Calculated properties

HfPdSn (110) (F-43m)/TiO2 (110) (P4_2/mnm) heterojunction
functional: r2SCAN+rVV10 with HSE06 band edges
valence band offset (HfPdSn relative to TiO2): 2.81 eV
conduction band offset (HfPdSn relative to TiO2): 0.0196 eV

Cu3TaS4 (100) (P-43m)/LiOH (001) (P4/nmm) heterojunction
functional: r2SCAN+rVV10 with HSE06 band edges
valence band offset (Cu3TaS4 relative to LiOH): 2.13 eV
conduction band offset (Cu3TaS4 relative to LiOH): -1.21 eV